Calculated properties

Ag3 Ga1 Sr1 (I4mm) by hybrid DFT (HSE06) (remark: doubtful: it includes the strain energy of another functional's geometry) → formation energy -0.2 eV per atom
Hf3ZrSe8 (P2/m) by DFT (PBEsol) (remark: doubtful: it relaxed to a cell whose proportions differ from the given one's by over 8%) → formation energy -1.2 eV per atom
Ni2 O1 S11 Ta4 (Cm) by DFT (r2SCAN) → formation energy -1.0 eV per atom
Bi3 O10 Sb1 Si2 (P1) by DFT (r2SCAN) → formation energy -2.0 eV per atom
Hg4Se3Te (R-3m) by hybrid DFT (HSE06) → formation energy -0.1 eV per atom
As2 Ba2 Sr1 (P-3m1) by DFT (r2SCAN) → formation energy -1.3 eV per atom
Mo2NiRh (Cmmm) by MS-PBEl → formation energy -0.1 eV per atom
luzonite-type In3GaAs4 (P-43m) by DFT (PBEsol) → formation energy -0.2 eV per atom
La1 N2 O1 Ta1 (Fmm2) by DFT (LDA) → formation energy -2.3 eV per atom
C1 N3 Nb1 Ti3 (R3m) by PET-MAD-S 1.6 (machine-learned potential) → formation energy -1.6 eV per atom
C1 N5 Ti5 V1 (P3m1) by r²SCAN+D3(BJ)-ATM → formation energy -1.7 eV per atom
CdHg4Te5 (Imm2) by PET-OMat-S (machine-learned potential) → formation energy -0.2 eV per atom
F6 P1 Rh1 (R-3) by N12 (remark: doubtful: it includes the strain energy of another functional's geometry) → formation energy -2.0 eV per atom
Ca1 Cr4 Mn1 Se8 (F-43m) by DFT (r2SCAN) → formation energy -1.0 eV per atom
Nb6CN5 (P-31m) by PET-MAD-S 1.6 (machine-learned potential) → formation energy -1.2 eV per atom
MgAg2SiTe4 (I-4) by PET-OMat-S (machine-learned potential) → formation energy -0.3 eV per atom